First-principles data

According to r²SCAN with semicore states, an O atom (bonded to 3 In and 1 Zn at 1.94 to 2.61 Å) in reduced-density amorphous InGaZnO₄ (ρ = 5.53 g cm⁻³) (quenched sample no. 3, free of defects) (remark: such values missed their lab check; a learned potential made the glass) has an oxygen-17 quadrupolar coupling C_Q of 5.26 MHz.